Calculated properties

* the gas-phase reaction Zn(NH2)(NMe2) → Zn(NMe2) + NH2: a collision-limit estimate on r2SCAN-D4//PBE0-D3(BJ) (remark: not checked against measurements) upper bound on log10(k∞/s⁻¹) at 200 °C -18.6, upper bound on log10(k∞/s⁻¹) at 300 °C -12.2, upper bound on log10(k∞/s⁻¹) at 400 °C -7.7
* gas-phase reaction Al(NMe2)2(OiPr) → Al(NMe2)2 + OiPr: a collision-limit estimate on CCSD(T)//PBE0-D3(BJ) (remark: not checked against measurements) upper bound on log10(k∞/s⁻¹) at 200 °C -34.5, upper bound on log10(k∞/s⁻¹) at 300 °C -25.0, upper bound on log10(k∞/s⁻¹) at 400 °C -18.3
* gas-phase reaction ZrCl4(OH2) → ZrCl4 + H2O: a collision-limit estimate on r2SCAN-D4//PBE0-D3(BJ) (remark: not checked against measurements) upper bound on log10(k∞/s⁻¹) at 200 °C 9.6, upper bound on log10(k∞/s⁻¹) at 300 °C 10.7, upper bound on log10(k∞/s⁻¹) at 400 °C 11.4
* the gas-phase reaction Zr(OMe)4 → Zr(OMe)3 + OMe: a collision-limit estimate on CCSD(T)//PBE0-D3(BJ) (remark: not checked against measurements) upper bound on log10(k∞/s⁻¹) at 200 °C -32.2, upper bound on log10(k∞/s⁻¹) at 300 °C -23.0, upper bound on log10(k∞/s⁻¹) at 400 °C -16.5
* gas-phase reaction Zr(NH2)3(NMe2) → Zr(NH2)3 + NMe2: a collision-limit estimate on ωB97M-V//PBE0-D3(BJ) (remark: not checked against measurements) upper bound on log10(k∞/s⁻¹) at 200 °C -21.1, upper bound on log10(k∞/s⁻¹) at 300 °C -14.1, upper bound on log10(k∞/s⁻¹) at 400 °C -9.2
* gas-phase reaction Rh(Me-amd)(C2H4)2 → Rh(Me-amd)(C2H4) + C2H4, Me-amd: N,N'-dimethylacetamidinato: a collision-limit estimate on ωB97M-V//PBE0-D3(BJ) (remark: not checked against measurements) upper bound on log10(k∞/s⁻¹) at 200 °C 2.3, upper bound on log10(k∞/s⁻¹) at 300 °C 5.1, upper bound on log10(k∞/s⁻¹) at 400 °C 7.1
* the gas-phase reaction AlCl3(AsH3) → AlCl3 + AsH3: a collision-limit estimate on ωB97M(2)//PBE0-D3(BJ) (remark: not checked against measurements) upper bound on log10(k∞/s⁻¹) at 200 °C 10.3, upper bound on log10(k∞/s⁻¹) at 300 °C 11.5, upper bound on log10(k∞/s⁻¹) at 400 °C 12.3
* gas-phase reaction BMe3(NHMe2) → BMe3 + HNMe2: a collision-limit estimate on ωB97M-V//PBE0-D3(BJ) (remark: not checked against measurements) upper bound on log10(k∞/s⁻¹) at 200 °C 11.5, upper bound on log10(k∞/s⁻¹) at 300 °C 12.9
* the gas-phase reaction W(NtBu)2(NEt2)2 → W(NtBu)2(NEt2) + NEt2: a collision-limit estimate on r2SCAN-D4//PBE0-D3(BJ) (remark: not checked against measurements) upper bound on log10(k∞/s⁻¹) at 200 °C -16.1, upper bound on log10(k∞/s⁻¹) at 300 °C -9.6, upper bound on log10(k∞/s⁻¹) at 400 °C -5.1
* gas-phase reaction Sn(NMe2)3 → Sn(NMe2)2 + NMe2: a collision-limit estimate on ωB97M(2)//PBE0-D3(BJ) (remark: not checked against measurements) upper bound on log10(k∞/s⁻¹) at 200 °C 10.4, upper bound on log10(k∞/s⁻¹) at 300 °C 11.9, upper bound on log10(k∞/s⁻¹) at 400 °C 13.0
* the gas-phase reaction GeMe3(OtBu) → GeMe2(OtBu) + Me: a collision-limit estimate on ωB97M(2)//PBE0-D3(BJ) (remark: not checked against measurements) upper bound on log10(k∞/s⁻¹) at 200 °C -18.5, upper bound on log10(k∞/s⁻¹) at 300 °C -12.1, upper bound on log10(k∞/s⁻¹) at 400 °C -7.5
* gas-phase reaction ZrF3 → ZrF2 + F: a collision-limit estimate on PBE0-D3(BJ) (remark: not checked against measurements; a ground state's spin is unsure) upper bound on log10(k∞/s⁻¹) at 200 °C -55.5, upper bound on log10(k∞/s⁻¹) at 300 °C -42.8, upper bound on log10(k∞/s⁻¹) at 400 °C -33.9
* gas-phase reaction PF3 → PF2 + F: a collision-limit estimate on ωB97M(2)//PBE0-D3(BJ) (remark: not checked against measurements) upper bound on log10(k∞/s⁻¹) at 200 °C -42.5, upper bound on log10(k∞/s⁻¹) at 300 °C -32.0, upper bound on log10(k∞/s⁻¹) at 400 °C -24.6
* gas-phase reaction Ru(C6H6)(chd) → Ru(C6H6) + chd, chd: 1,3-cyclohexadiene: a collision-limit estimate on ωB97M(2)//PBE0-D3(BJ) (remark: not checked against measurements; far from the other functionals) upper bound on log10(k∞/s⁻¹) at 200 °C -23.7, upper bound on log10(k∞/s⁻¹) at 300 °C -16.0, upper bound on log10(k∞/s⁻¹) at 400 °C -10.7
* gas-phase reaction Zr(SiH3)(NMe2)3 → Zr(NMe2)3 + SiH3: a collision-limit estimate on PBE0-D3(BJ) (remark: not checked against measurements) upper bound on log10(k∞/s⁻¹) at 200 °C -11.8, upper bound on log10(k∞/s⁻¹) at 300 °C -6.6, upper bound on log10(k∞/s⁻¹) at 400 °C -2.9
* gas-phase reaction Zr(NHiPr)(NMe2)3 → Zr(NMe2)3 + NHiPr: a collision-limit estimate on CCSD(T)//PBE0-D3(BJ) (remark: not checked against measurements) upper bound on log10(k∞/s⁻¹) at 200 °C -24.0, upper bound on log10(k∞/s⁻¹) at 300 °C -16.3, upper bound on log10(k∞/s⁻¹) at 400 °C -10.9
* gas-phase reaction In(acac)3 → In(acac)2 + acac, acac: acetylacetonato: a collision-limit estimate on ωB97M(2)//PBE0-D3(BJ) (remark: not checked against measurements) upper bound on log10(k∞/s⁻¹) at 200 °C -19.9, upper bound on log10(k∞/s⁻¹) at 300 °C -12.7, upper bound on log10(k∞/s⁻¹) at 400 °C -7.6
* the gas-phase reaction BMe2(vinyl) → BMe2 + vinyl: a collision-limit estimate on PBE0-D3(BJ) (remark: not checked against measurements) upper bound on log10(k∞/s⁻¹) at 200 °C -31.4, upper bound on log10(k∞/s⁻¹) at 300 °C -22.5, upper bound on log10(k∞/s⁻¹) at 400 °C -16.2
* gas-phase reaction NiCl2(NH3) → NiCl2 + NH3: a collision-limit estimate on ωB97M(2)//PBE0-D3(BJ) (remark: not checked against measurements) upper bound on log10(k∞/s⁻¹) at 200 °C 3.3, upper bound on log10(k∞/s⁻¹) at 300 °C 5.6, upper bound on log10(k∞/s⁻¹) at 400 °C 7.1
* gas-phase reaction [La(SH)3]2 → 2 La(SH)3: a collision-limit estimate on CCSD(T)//PBE0-D3(BJ) (remark: not checked against measurements) upper bound on log10(k∞/s⁻¹) at 200 °C -11.1, upper bound on log10(k∞/s⁻¹) at 300 °C -5.7, upper bound on log10(k∞/s⁻¹) at 400 °C -1.9
* the gas-phase reaction GeMe3(SMe) → GeMe3 + SMe: a collision-limit estimate on r2SCAN-D4//PBE0-D3(BJ) (remark: not checked against measurements) upper bound on log10(k∞/s⁻¹) at 200 °C -16.2, upper bound on log10(k∞/s⁻¹) at 300 °C -10.1, upper bound on log10(k∞/s⁻¹) at 400 °C -5.9
* gas-phase reaction GaEt3(NH2Me) → GaEt3 + MeNH2: a collision-limit estimate on CCSD(T)//PBE0-D3(BJ) (remark: not checked against measurements) upper bound on log10(k∞/s⁻¹) at 200 °C 9.2, upper bound on log10(k∞/s⁻¹) at 300 °C 10.8, upper bound on log10(k∞/s⁻¹) at 400 °C 11.9
* gas-phase reaction WO2F2 → WOF2 + O: a collision-limit estimate on ωB97M-V//PBE0-D3(BJ) (remark: not checked against measurements) upper bound on log10(k∞/s⁻¹) at 200 °C -55.2, upper bound on log10(k∞/s⁻¹) at 300 °C -42.5, upper bound on log10(k∞/s⁻¹) at 400 °C -33.5
* the gas-phase reaction PEt → P + Et: a collision-limit estimate on ωB97M(2)//PBE0-D3(BJ) (remark: not checked against measurements) upper bound on log10(k∞/s⁻¹) at 200 °C -11.0, upper bound on log10(k∞/s⁻¹) at 300 °C -6.2, upper bound on log10(k∞/s⁻¹) at 400 °C -2.8